First-principles data

NaAlSiO4 (Pca21), Al on Na's site, site 4a at 0.02 0.05 0 by r2SCAN with HSE06 band edges (remark: further charges may be stable) → E(2+/+) - E_VBM 4.37 eV, E_CBM - E(2+/+) 2.15 eV, E(+/0) - E_VBM 4.70 eV, E_CBM - E(+/0) 1.82 eV
silver tantalum sulfide AgTaS3 (#63), N(S) center, crystallographic site 8f, atomic coordinates (0, 0.33, 0.57) by HSE06 → E(+/0) - E_VBM 0.36 eV, E_CBM - E(+/0) 0.03 eV
bismuth selenide BiSe2 (#12), P(Se) center, lattice site 4i, frac. coords [0.42, 0, 0.04] by r2SCAN+rVV10 with HSE06 band edges (remark: further charges may be stable) → E(3+/−) - E_VBM 0.47 eV, E_CBM - E(3+/−) 0.32 eV
Ba2Ti4O9F2 (#12), v(Ti) center, lattice site 4i, frac. coords [0.17, 0, 0.23] by r2SCAN with HSE06 band edges → E(2+/+) - E_VBM 0.77 eV, E_CBM - E(2+/+) 3.35 eV, E(+/0) - E_VBM 1.15 eV, E_CBM - E(+/0) 2.96 eV, E(0/−) - E_VBM 1.48 eV, E_CBM - E(0/−) 2.63 eV
antifluorite Mg2Si, N(Si) center by r2SCAN with HSE06 band edges → E(+/0) - E_VBM 0.45 eV, E_CBM - E(+/0) 0.11 eV
CdAl4As4Se (#160), Se(As) center, site at 0 0 0.05, multiplicity 3, Wyckoff letter a by HSE06 → E(+/0) - E_VBM 2.19 eV, E_CBM - E(+/0) 0.04 eV
Zn2Ge2AsP3 (#5), Er(Zn) center by r2SCAN with HSE06 band edges (remark: 4f levels left out) → E(+/0) - E_VBM 1.56 eV, E_CBM - E(+/0) 0.24 eV, E(0/−) - E_VBM 1.79 eV, E_CBM - E(0/−) 0.00 eV
hafnium titanium sulfide Hf2TiS6 (#12), v(Ti) center by HSE06 → E(2+/0) - E_VBM 0.51 eV, E_CBM - E(2+/0) 0.80 eV, E(0/2−) - E_VBM 0.90 eV, E_CBM - E(0/2−) 0.41 eV
gamma-TaON, Ta(i) center by HSE06 (remark: further charges may be stable) → E(5+/3+) - E_VBM 2.30 eV, E_CBM - E(5+/3+) 1.08 eV, E(3+/2+) - E_VBM 3.03 eV, E_CBM - E(3+/2+) 0.34 eV, E(2+/+) - E_VBM 3.05 eV, E_CBM - E(2+/+) 0.33 eV
monoclinic HfO2, Ba(Hf)-Si(Hf) associate by r2SCAN (remark: the host may rearrange around Ba_Hf–Si_Hf(+1); a lower state of Ba_Hf–Si_Hf(+1) may be missing; the host may rearrange around Ba_Hf–Si_Hf(0)) → E(+/0) - E_VBM 0.12 eV
Lu6WO12 (R-3), F on O's site, site 18f at 0.03 0.22 0.4 by HSE06 → E(+/0) - E_VBM 3.37 eV, E_CBM - E(+/0) 0.94 eV
Ca2Ge7O16 (#117), O(i) center by r2SCAN with HSE06 band edges → E(2+/+) - E_VBM 0.92 eV, E_CBM - E(2+/+) 4.13 eV, E(+/0) - E_VBM 1.69 eV, E_CBM - E(+/0) 3.37 eV, E(0/2−) - E_VBM 2.90 eV, E_CBM - E(0/2−) 2.16 eV